{"compound": "Mg3ScS4", "space_group": "Cmmm", "method": "DFT-r2SCAN", "electrical resistivity at 300 K [uOhm cm]": 36}
{"compound": "AuSbAs", "space_group": "P3m1, #156", "method": "mBEEF", "electronic density of states near the Fermi level (within about 0.2 eV) [states/eV per atom]": 0.474}
{"compound": "Al2BAs2Sb", "space_group": "Imm2, #44", "method": "PET-OMat-S+D3(BJ) (machine-learned potential)", "K0 [GPa]": 80}
{"compound": "Ga3P2As", "space_group": "P3m1, #156", "system": "biaxial ε∥ = +1.5%, (0001) plane", "method": "DFT-PBEsol", "volume per atom [Å³ per atom]": 21}
{"compound": "TlPbTeI", "space_group": "R3m, #160", "method": "DFT-PBEsol", "volume per atom [Å³ per atom]": 37}
{"compound": "Li2HgSe2", "space_group": "I4/mmm, #139", "method": "DFT-PBEsol", "D_calc [g/cm3]": 5.310, "mean distance to the closest neighbouring atom [Å]": 2.555, "unit-cell parameter a [Å]": 3.849, "c [Å]": 15.72, "mean distance d_avg of the 5 nearest atoms from the Li site [Å]": 2.736}
{"compound": "B19 TiAu", "space_group": "Pmma, #51", "system": "biaxial ε∥ = -2%, (100) plane", "method": "DFT (LDA)", "magnetic moment [μ_B/atom]": 0.0}
{"compound": "Rb2NaAsF6", "space_group": "Fm-3m, #225", "method": "r2SCAN+D3(BJ)-ATM", "remark": "without LO-TO splitting", "ω_max(Γ) [1/cm]": 492}